Simulation summary

triclinic C<sub>7</sub>H<sub>14</sub>Cl<sub>2</sub>N<sub>4</sub>O<sub>2</sub>Zn [P-1] / r²SCAN+rVV10 / distance to the next valence band: 0.07 eV
monoclinic magnesium pyroborate [P2<sub>1</sub>/c] / DFT-r2SCAN / distance to the next valence band: 0.00 eV
rhombohedral CaRb<sub>6</sub>I<sub>8</sub> [R-3] / r²SCAN+rVV10 / distance to the next valence band: 0.00 eV
monoclinic calcium metasilicate [P2<sub>1</sub>/c] / DFT-r2SCAN / distance to the next valence band: 0.00 eV
tetragonal Nb<sub>2</sub>LaFrO<sub>7</sub> [P4/mmm] / DFT-r2SCAN / distance to the next valence band: 0.00 eV
rhombohedral K<sub>2</sub>PbSe<sub>2</sub>O<sub>6</sub> [R-3m] / DFT-r2SCAN / distance to the next valence band: 0.53 eV
monoclinic trimethylamine borane [P2<sub>1</sub>/c] / r²SCAN+rVV10 / distance to the next valence band: 0.00 eV
tetragonal Zr<sub>3</sub>Bi<sub>4</sub>Ba<sub>8</sub>O<sub>24</sub> [I4/mmm] / DFT-r2SCAN / distance to the next valence band: 0.00 eV
tetragonal Sn<sub>2</sub>CdMgAs<sub>4</sub> [I-4] / r²SCAN+rVV10 / distance to the next valence band: 0.00 eV
tetragonal TaNa<sub>2</sub>FrSe<sub>4</sub> [I-42m] / r²SCAN+rVV10 / distance to the next valence band: 0.00 eV
orthorhombic BiMg<sub>2</sub>O<sub>6</sub>As [Cmcm] / DFT-r2SCAN / distance to the next valence band: 0.00 eV
C24H40O6 [P-1] / r²SCAN+rVV10 / distance to the next valence band: 0.32 eV
monoclinic potassium bismuth tungstate [C2/c] / DFT-r2SCAN / distance to the next valence band: 0.62 eV
monoclinic BeK<sub>2</sub>Si<sub>4</sub>O<sub>10</sub> [P2<sub>1</sub>/c] / DFT-r2SCAN / distance to the next valence band: 0.00 eV
rhombohedral MoMg<sub>3</sub>O<sub>6</sub> [R-3] / DFT-r2SCAN / distance to the next valence band: 0.12 eV
trigonal FrGaS<sub>2</sub>O<sub>8</sub> [P-3] / DFT-r2SCAN / distance to the next valence band: 0.00 eV